Q: What does DFT-HSE06 give for a near-interfacial As DB site (backed by one In and two Ga) with hydrogen added to it in the Al2O3/In0.5Ga0.5As(110) heterostructure (depth 1.0 Å in In0.5Ga0.5As, interface 2 = lower (110) In0.5Ga0.5As face meeting Al2O3) (remark: one site in one model; a lower structure may be missing; not checked against measurements)?
A: The binding energy (positive if bound) relative to interstitial H 8.0 Å into the In0.5Ga0.5As (Fermi level at the VBM of In0.5Ga0.5As) is 0.82 eV, the binding energy (positive if bound) relative to interstitial H 8.0 Å into the In0.5Ga0.5As (Fermi level at mid-gap of In0.5Ga0.5As) is 0.82 eV and the binding energy (positive if bound) relative to interstitial H 8.0 Å into the In0.5Ga0.5As (Fermi level at the CBM of In0.5Ga0.5As) is 0.82 eV.